DFT results

[PBEsol ΔSCF on r2SCAN+rVV10 geometries] (101) surface of α-cristobalite SiO2 with a single-silanol density of 4.9 nm⁻², N atom (in C2H6GaN; bonded to 2 C and Ga; accepting an H bond from O) of the adsorbed product of the step O-Ga(NMe2)2* + H → O-Ga(NMe2)* + HNMe2 (earlier: Ga(NMe2)3 monomer binds at O-H and loses NMe2 as HNMe2), θ = 0.61 nm⁻² (remark: its lab check passed, but had no case like this; the product may have lower forms): binding energy Eb of the nitrogen 1s level with respect to the vacuum level of the surface without adsorbates (calibrated to one measured line) = 404.22 eV